Calculated properties

Formula; Symmetry; System; Theory; Remark; Result; experimental value
tetragonal spinel ZnMn2O4; -; Li_i^0 defect, 28-atom simulation cell; DFT-PBEsol; "not the ground state; doubtful: the moment doesn't fit the electron count, so bands are partly filled on this k-mesh"; "cell spin magnetic moment 31.66 μ_B; largest local magnetic moment (spin contribution) 3.221 μ_B"; -
W2MoC3; P-6m2, no. 187; P_C defect (next to 3 Mo and 3 W), 16.7% P doping; DFT-PBEsol; -; near-Fermi-level density of states (DOS, window half-width ≈ 0.4 eV) 0.225 states/eV per atom; -
LaY3Al8; P-4m2, no. 115; La_Y^0 defect (next to 12 Al, 2 La and 2 Y), 24-atom simulation cell; PW91; -; near-Fermi-level density of states (DOS, window half-width ≈ 0.4 eV) 0.525 states/eV per atom; -
diamond cubic Si(111); -; 18.9 Å layer with hydrogen surface passivation; DFT-r2SCAN; -; ionization energy 4.88 eV; -
zinc-blende AlP; F-43m; -; GFN1-xTB (tight binding); -; K_0 68 GPa; bulk modulus 95 GPa
ilmenite-type CaSnO3; -; -; DFT-PBEsol; -; formation energy per atom -2.19 eV atom⁻¹; -
Nb3Sb; P4_2/mmc, no. 131; (001) biaxial strain, ε_∥ = -2.4%; r2SCAN+SOC; -; near-Fermi-level density of states (DOS, window half-width ≈ 0.4 eV) 0.491 states/eV per atom; -
GaS; P-6m2, no. 187; 2D sheet, thickness of 2 layers; PBE+D3(BJ); -; "average nearest-neighbor distance ⟨d_NN⟩ 2.356 angstrom; z_max − z_min of the atomic positions 12.39 angstrom; average layer spacing d_avg 7.727 angstrom"; -
Fe3Pt4Ni5; P2/m, no. 10; V_Pt^0 defect, 24-atom simulation cell; DFT-PBEsol; -; "mean outward displacement of first-shell atoms from the defect site -0.059 angstrom; displacement d_max of the most displaced host atom 0.117 angstrom"; -
CsCl-type RuSi; Pm-3m; neutral Ru vacancy, 32-atom cell, Si-rich; PET-MAD-S 1.6 (machine-learned potential); -; E_form 1.05 eV; -
ordered CrMo0.5W0.5N2; Fmm2, no. 42; -; PET-OMat-S (machine-learned potential); -; volume 9.3 Å^3/atom; -
ordered Ge0.5SiSn0.5C(100); I-4m2, no. 119; 5.2 Å slab; DFT-r2SCAN; doubtful: the cells may differ in a second way, such as a distortion that only some of them made, so their differences needn't come from the stated change; workfunction 5.08 eV; -
ordered Sn0.5Si0.5O2; Cmmm, no. 65; Sn_Si^0 defect, +0.8% biaxial strain in the (001) plane ({001} in the parent tetragonal cell), 24-atom supercell; DFT-PBEsol; -; "calculated largest gap near E_F 2.126 eV; calculated E_LUMO − E_HOMO 2.126 eV"; -
marcasite-type RuAs2(100); -; 8.1 Å slab; DFT (LDA); doubtful: it includes the strain energy of another functional's geometry; surface energy γ 2.44 J m-2; -
Ge7Si5; P3m1, no. 156; B_Si defect (site 4 of 5), 1/15 substitution; DFT-r2SCAN; -; "a-axis length 3.879 angstrom; c 19.35 angstrom; mean distance between the dopant and its 4 nearest neighbours 2.116 angstrom; per-atom volume change ΔV/V_0 -2.468 %"; -
LiBaGaP2; I-4m2, no. 119; -; DFT-PBEsol; -; reciprocal of the direction-averaged inverse hole effective mass 0.253 m0; -